Simulation summary

1. Ni3Os (I4/mmm): SevenNet-l3i5 (machine-learned potential) V/N 11.7 Å^3/atom
2. Fe2Pt3Ni3 (P4mm): PET-OMat-S (machine-learned potential) (remark: without LO-TO splitting) maximum zone-center phonon frequency (no LO-TO splitting) 250 cm^-1
3. HgClI (P-4m2), +4.5% shear deformation between [100] and [001]: HSE06@PBE calculated energy gap 1.65 eV
4. Ge2ZrTiO6 (R3m), -1.2% uniaxial strain parallel to [0001]: optB88-vdW ΔE vs. the undeformed cell 0.684 meV/atom, tension-positive uniaxial stress -1.360 GPa